HSE run on Ti3Au4Al (I4/mmm) finished: computed electronic band gap = 0.0 eV
optB86b-vdW run on Cu5Al2Si (I4/mmm), (1 0 0)-oriented surface, 9.4 Å film finished: computed electronic band gap = 0.0 eV
HSE run on Rb4Li4SeSTe2 (I4mm) finished: computed electronic band gap = 3.2 eV
HSE run on Zr4C2SbS (P-6m2) finished: computed electronic band gap = 0.0 eV